DFT results

Fe<sub>5</sub>Cr<sub>4</sub> [I4/mmm, no. 139] / PET-OMat-S (machine-learned potential) / enthalpy of formation 0.07 eV per atom
SnAg<sub>2</sub>Mg [P4/mmm, no. 123] / PBEsol / DOS within ~0.4 eV of E<sub>F</sub> 0.299 states/eV per atom
GaMnNi<sub>2</sub> [I4/mmm, no. 139], (100) slab, slab thickness = 7.5 Å / PBEsol / DOS within ~0.2 eV of E<sub>F</sub> 0.716 states/eV per atom / spin polarisation in the vicinity of the Fermi level -13.37 % / maximum local spin moment 3.665 μ_B
CoMg<sub>13</sub> [C2/m, no. 12], neutral missing magnesium atom (site 2 of 5), 28 atoms/cell / r2SCAN / DOS within ~0.4 eV of E<sub>F</sub> 0.417 states/eV per atom
TaAs [I4<sub>1</sub>md, no. 109], antimony incorporated on the tantalum sublattice, 1 in every 18 substituted / PBEsol / theoretical energy separation between the highest filled and lowest empty states 0.000 eV
Cd2HgZn3S6 [P3m1], In substituting for Zn (site 1 of 3), 1 in 12 / r2SCAN / unit-cell parameter a 3.997 Å / c-axis length 19.82 Å / average distance from the dopant site to its 4 nearest neighbors 2.567 Å / relative variation of the volume per atom 1.823 %
La4Pt3Au [Pmm2], neutral Au-on-La antisite (next to 7 Pt), 32-atom cell / r2SCAN / DOS within ~0.4 eV of E<sub>F</sub> 0.699 states/eV per atom
SnSi2Ge3 [Cmc21], (010) surface, 10.5 Å film, hydrogen-capped / HSE06 / VBM depth below vacuum 4.09 eV
Ti4Mo3 [R-3m], (10-11) surface, 11.3 Å film / r2SCAN+SOC / DOS within ~0.2 eV of E<sub>F</sub> 1.391 states/eV per atom
PtSrO<sub>3</sub> [Cmcm, no. 63], (110) slab, slab thickness = 9.2 Å / HSE06 / theoretical band gap E<sub>g</sub> 1.64 eV
MnTa<sub>2</sub> [I4/mmm, no. 139], (001) slab, slab thickness = 14.5 Å / MS-B86bl (remark: doubtful: it includes the strain energy of another functional's geometry) / surface energy per unit area 3.21 J/m2
NiCoZr<sub>2</sub>Sb<sub>2</sub> [I-42d, no. 122], (110) slab, slab thickness = 4.3 Å / PBEsol+DMFT / largest long-lived d-shell local moment in the paramagnetic state 0.069 μ_B / largest unscreened (instantaneous) d-shell local moment 1.400 μ_B / quasiparticle mass enhancement 1.039